First-principles data

[PBE0] Cr2OSBr2 (Pmmn), at 1 GPa: largest single-site spin moment (m_max) = 2.783 Bohr magnetons
[r2SCAN+rVV10] CoTeCl (P21/m): E_f = -0.5 eV atom⁻¹
[HSE06 hybrid DFT] Pb2ScBiO6 (R-3): unit cell dimension a = 5.852 Å, unit-cell parameter c = 14.25 Å, mass density = 9.007 g/cc, mean nearest-neighbor separation = 2.184 Å
[optB88-vdW] KHBr2 (I4/mcm) (remark: without LO-TO splitting): ω_max(Γ) = 979 1/cm
[PET-OMat-S (machine-learned potential)] IrCu2Ni (I4/mmm), -0.8% biaxial strain in the (100) plane: elastic strain energy = 0.725 meV per atom, direction-averaged in-plane stress σip (positive for tension) = -1.221 GPa
[DFT (PBEsol)] YFe2C2 (I4/mmm), on the lattice of LaFe2C2: density of states within about 0.2 eV of the Fermi energy = 0.667 states/eV per atom, Hill-averaged shear modulus GH = 61.57 GPa, polycrystalline Young's modulus (Hill) = 155.6 GPa, elastic stiffness c11 = 252.9 GPa, elastic stiffness c12 = 52.84 GPa, elastic stiffness c13 = 56.90 GPa
[rVV10] C4H6N2Se2Ge (Pmmn) (remark: doubtful: it relaxed to a cell whose proportions differ from the given one's by over 8%): electron effective mass = 0.91 m₀
[HISS] K3Rb3H4F2 (C2): atomic volume = 23 Å³/atom